Computed values

[DFT (r2SCAN)] Al3CuPt4 in I4/mmm, no. 139: field gradient Vzz (Pt) = 12.5 ×10²¹ V/m², field gradient's asymmetry (Pt) = 0.54
[DFT (r2SCAN)] F6RuSr in C2, no. 5: rms displacement at 298 K (Sr, a) = 0.100 Å, rms displacement at 298 K (Sr, b) = 0.108 Å, rms displacement at 298 K (Sr, c) = 0.100 Å, rms displacement at 298 K (Ru, a) = 0.093 Å, rms displacement at 298 K (Ru, b) = 0.108 Å, rms displacement at 298 K (Ru, c) = 0.101 Å
[hybrid DFT (HSE06)] Cl6RbTl2Tm in R-3, no. 148 (remark: 4f levels left out): theoretical band gap with spin-orbit coupling = 4.80 eV, theoretical least direct gap with spin-orbit coupling = 4.80 eV
[DFT (r2SCAN)] Hf3Ir2Zn in Cmmm, no. 65: field gradient Vzz (Ir) = 6.90 ×10²¹ V/m², field gradient's asymmetry (Ir) = 0.13, quadrupole coupling size (Ir) = 136 MHz, highest NQR line (Ir) = 68.3 MHz
[r2SCAN+rVV10 with HSE06 band edges] P63/mmc WSe2(0001) on I4/mmm Bi2O2Se(112): conduction offset (film less substrate) = 0.73 eV
[r2SCAN + spin-orbit coupling] Se4Sn5Te in C2/m, no. 12, conduction-band electrons (remark: The undoped crystal's own electrons and holes change the coefficient by 10 μV/K or more up to 10¹⁸ per cm³ at 300 K, up to 10¹⁹ at 600 K and up to 10²⁰ at 900 K, and the second set's often at heavier doping and lower temperature too. Those values hang on the gap, and on giving electrons and holes the same relaxation time. r2SCAN usually makes a gap too narrow. HSE06 gives these bands a gap of 0.14 eV): Seebeck coefficient at 600 K (doping 1e+21 per cm³) = -65 μV/K
[DFT (r2SCAN)] CuSeO4·H2O in P-1, no. 2, 300 K: four phonon percent of heat carrying phonons scattering = 12, tunnelling percent of conductivity = 11
[r2SCAN with HSE06 band edges] Nb2MoO8 in P1, Nb vacancy, site 1a at 0.37 0.13 0.26, in the growth that favours it most (remark: further charges may be stable): formation energy with Fermi level at valence band top (charge +1) = 4.23 eV, formation energy with Fermi level at valence band top (charge 0) = 5.49 eV, formation energy with Fermi level at valence band top (charge -1) = 7.13 eV, formation energy with Fermi level at valence band top (charge -2) = 9.83 eV, formation energy with Fermi level at valence band top (charge -3) = 12.14 eV, formation energy with Fermi level at valence band top (charge -4) = 14.84 eV
[HSE06 + spin-orbit coupling] IrP3Si3 in P21, no. 4: undoped Seebeck coefficient (900 K) = -342 μV/K
[r2SCAN + spin-orbit coupling] OPb in Pnma, no. 62: undoped carriers of each sign (900 K) = 6e+14 per cm³
[r2SCAN+rVV10 with HSE06 band edges] Fm-3m PbSe(111)/R-3 Zn2SiO4(21-31) interface (remark: this method missed its lab check): conduction offset (film less substrate) = -1.37 eV
[r2SCAN+rVV10] monolayer PdSe2 on RhTe2: change of vacuum level on adding the sheet = -0.074 eV
[DFT (r2SCAN)] AuTi2Zr in P42/mmc, no. 131: field gradient Vzz (Au) = -3.09 ×10²¹ V/m², field gradient's asymmetry (Au) = 0.39, quadrupole coupling size (Au) = 40.9 MHz, highest NQR line (Au) = 20.9 MHz
[r2SCAN with HSE06 band edges] O9Ta2Te2 in P21/c, no. 14, tungsten replacing tantalum, 4e Wyckoff site, (x, y, z) = (0.37, 0.0, 0.6) (remark: further charges may be stable): zero phonon line (hole capture at charge -1) = 3.67 eV, relaxation energy (hole capture at charge -1) = 0.94 eV, mean phonon energy (hole capture at charge -1) = 60 meV, classical barrier to nonradiative capture (hole capture at charge -1) = 1.96 eV, emission peak if radiative (hole capture at charge -1) = 2.72 eV, emission width at 300 K (hole capture at charge -1) = 0.62 eV
[r2SCAN + spin-orbit coupling] IrRhVZn in Pmm2, no. 25: magnetic anisotropy constant = 0.20 MJ/m³, magnetic anisotropy energy = 0.069 meV per magnetic atom
[DFT (r2SCAN)] PtSr3Zn in P21/m, no. 11: field gradient Vzz (Pt) = -13.3 ×10²¹ V/m², field gradient's asymmetry (Pt) = 0.83
[DFT (r2SCAN)] FePt8Rh2 in C2/m, no. 12: field gradient's asymmetry (Fe) = 0.27, field gradient's asymmetry (Rh) = 0.02
[r2SCAN+rVV10 with HSE06 band edges] Pnma NiGe(001)/I-43d Bi4Si3O12(100) interface (remark: this method failed a lab check: a barrier's change between two metals on one substrate): electron barrier = 1.85 eV
[DFT (r2SCAN)] Ti4Ni2O in Fd-3m, Ti 2p core level, reference: titanium, in space group 194: binding energy shift = 0.15 eV, screening part of the shift = 0.08 eV
[r2SCAN + spin-orbit coupling] FeNi6Pd2 in C2/m: magnetic anisotropy constant = 0.0028 MJ/m³, magnetic anisotropy energy = 0.0003 meV per magnetic atom
[r2SCAN + spin-orbit coupling] Cu3Ni2 in R-3m, no. 166: magnetic anisotropy constant = 0.093 MJ/m³, magnetic anisotropy energy = 0.016 meV per magnetic atom
[r2SCAN + spin-orbit coupling] Hg5S4Se in P3m1, no. 156, conduction-band electrons (remark: The undoped crystal's own electrons and holes change the coefficient by 10 μV/K or more up to 10¹⁹ per cm³ at 300 K, up to 10¹⁹ at 600 K and up to 10¹⁹ at 900 K, and the second set's often at heavier doping and lower temperature too. Those values hang on the gap, and on giving electrons and holes the same relaxation time. r2SCAN can close a real gap): highest power factor over relaxation time (300 K) = 1.7 ×10¹⁰ W/(m K² s), highest power factor over relaxation time (600 K) = 2.9 ×10¹⁰ W/(m K² s), highest power factor over relaxation time (900 K) = 4.8 ×10¹⁰ W/(m K² s)
[DFT (r2SCAN)] Ir4Sn6Y in I-42m, no. 121: field gradient Vzz (Ir) = -7.56 ×10²¹ V/m², field gradient's asymmetry (Ir) = 0.42, quadrupole coupling size (Ir) = 149 MHz, highest NQR line (Ir) = 76.7 MHz
[r2SCAN shifted to the HSE06 gap] Cl3Cu3O3Te in P-1, no. 2: direct absorption at 589 nm = 28 per μm